r²SCAN predicts that La<sub>6</sub>YAl (space group P4/mmm) has an ω<sub>p</sub> of 3.23 eV, an RMS Fermi velocity of 3.31 ×10⁵ m/s, a product of resistivity and mean free path of 16.6 ×10⁻¹⁶ Ω m², a plasma frequency along the direction where it is lowest of 3.23 eV, a maximum plasma frequency of 3.24 eV and a product of bulk resistivity and mean free path (ρ<sub>0λ</sub>) along the optimal axis of 16.4 ×10⁻¹⁶ Ω m².